With PW6B95-D3(BJ)//ωB97X-D3(BJ), we obtain for the gas-phase ligand exchange BCl(CH2CH3)2 + Zn(C2H5)2 → B(CH2CH3)3 + Zn(C2H5)Cl (remark: not checked against measurements) a reaction enthalpy at 298 K of -73.3 kJ/mol.
With LC-ωPBE-D3(BJ)/SMD//B3LYP-D4 with no outer waters and a literature proton hydration energy, we obtain for the aqueous equilibrium [Mn(C4H4O6)(H2O)3] ⇌ [Mn(C4H3O6)(H2O)3]⁻ + H⁺ (ligand, in any protonation state: L-tartrate) (remark: the same calculation in ωB97M-V/SMD missed its lab check; the method's mean absolute error on like measurements is 4.1 log units) a pKa at 25 °C of 14.0.
With ωB97X-D3(BJ), we obtain for the gas-phase TS for protolytic formation of Rh(CH3O)3 from Rh(CH3O)2Cl and CH3OH with release of HCl (reaction path with 2S+1 = 1) a Rh-Cl distance (breaking bond) of 2.58 Å, a Rh-Cl Mayer bond order (breaking bond) of 0.41, a H-O distance (breaking bond) of 1.58 Å, a H-O Mayer bond order (breaking bond) of 0.12, a Rh-O distance (forming bond) of 1.90 Å and a Rh-O Mayer bond order (forming bond) of 0.75.
Calculations on an In atom (bonded to 6 O; 2.68 Å from the defect) at interstitial H (charge +1; as a hydroxyl; nearest metals In at 2.7 Å, In at 2.8 Å, Zn at 2.8 Å, Zn at 2.8 Å and Ga at 3.1 Å) in amorphous In-Ga-Zn oxide (In:Ga:Zn = 2:1:3) with HSE06 on r²SCAN geometries (remark: such values missed their lab check, which had only other elements; a learned potential made the glass; includes a lasting rearrangement of the glass) yield a quadrupole coupling C_Q of ¹¹⁵In of 78 MHz.